Compound & Symmetry & Case & Functional & Remark & Result \\
\hline
BAl4AsSb4 & Imm2, No. 44 & - & PET-OMAD-S (machine-learned potential) & - & bulk modulus 57 GPa \\
LaPdIn2Si & I4mm, No. 107 & - & SCAN & doubtful: it includes the strain energy of another functional's geometry & energy of formation -0.7 eV/atom \\
PtFe15 & Pm-3m, No. 221 & - & PBEsol & - & energy of formation 0.0 eV/atom \\
ordered MgSnP0.5As1.5 & Amm2, No. 38 & - & PBEsol+D3(BJ) & doubtful: it includes the strain energy of another functional's geometry & energy relative to the C2 order 64.87 meV/atom \\
ZrSnPtS6 & P3m1, No. 156 & - & revTPSS & doubtful: it includes the strain energy of another functional's geometry & energy of formation -0.8 eV/atom \\
ordered Sn0.25Si0.75O2 & C2, No. 5 & +3% equibiaxial strain in (001) & HSE06@PBE & doubtful: the cell's symmetry or starting geometry may have kept it from a lower structure & calculated band gap 5.4 eV \\
CrMn2Co & Fm-3m, No. 225 & +2.4% equibiaxial strain in (110) & MEAM (force field) & - & volume 12 Å³/atom \\
Rh2Al2Sn & P-3m1, No. 164 & - & r²SCAN & - & density of states within about 0.2 eV of the Fermi level 0.407 states/eV per atom; shear modulus (Hill average) 66.89 GPa; Young's modulus (Hill average) 175.8 GPa; elastic constant C11 257.2 GPa; elastic constant C12 107.3 GPa; elastic constant C13 109.1 GPa \\
rhombohedral lanthanum ferrite & R-3c, No. 167 & +2% [11-20] uniaxial strain, lateral dimensions fixed & SevenNet-0 (machine-learned potential) & - & uniaxial stress, positive in tension 4.912 GPa \\
BaMoPO6 & P312 & - & PET-OMat-S (machine-learned potential) & - & elastic constant C44 40.35 GPa; Poisson's ratio (Hill average) 0.299; longitudinal speed of sound in a polycrystal 6.045 km/s; transverse speed of sound in a polycrystal 3.236 km/s; elastic Debye temperature 444.8 K \\
Ti2GaSi & P6_3/mmc, No. 194 & - & PBEsol & - & volume 17 Å³/atom \\
Nb3Al4 & Immm, No. 71 & - & SevenNet-0 (machine-learned potential) & doubtful: it relaxed to a cell whose proportions differ from the given one's by over 8% & energy of formation -0.3 eV/atom \\
Zn4As & Pm-3m, No. 221 & - & PET-OMAD-S (machine-learned potential) & - & elastic constant C11 101.4 GPa; elastic constant C12 9.42 GPa; elastic constant C44 -9.03 GPa \\
NaGaW2O8 & P-3m1 & - & DD-r2SCANH & - & calculated band gap 7.9 eV \\
DyCuNiGe2 & I-4m2 & - & PBEsol+U+SOC & - & density of states within about 0.2 eV of the Fermi level 0.398 states/eV per atom; largest spin moment on one atom 4.900 μB; largest orbital moment on one atom, in size 2.281 μB \\
Sn2GeSi5 & P1 & - & PBEsol & - & bulk modulus 72 GPa \\